| Formula | Space group | Functional | Result |
|---|---|---|---|
| Hf11N12 | R-3m, rhombohedral | r2SCAN | mass density 12.87 g/cm³; formation energy ΔEcp relative to the most competing phases 67 meV/atom; cohesive energy Ec 7.38 eV per atom; electronic DOS g(EF) 0.19 per eV per atom |
| Fe2RuPdP4 | P21/m | r²SCAN+rVV10 | computed band gap 0.00 eV |
| YNiCoO4 | Pmmn, orthorhombic | r²SCAN+U | total magnetic moment per atom 0.00 μB per atom |
| Mn2BiSb | P4mm, tetragonal | r2SCAN | formation energy from the elements 0.14 eV per atom |